Computed values

MgVS2 (C2/m) by PBEsol → mean bond length between the S site and its 6 nearest neighbours 2.523 Å
Ag2SnSbS4 (P2/m) by r2SCAN → mean bond length between the S site and its 6 nearest neighbours 2.750 Å
NaLa2TlS4 (P2/m) by HSE06 → mean bond length between the S site and its 6 nearest neighbours 3.039 Å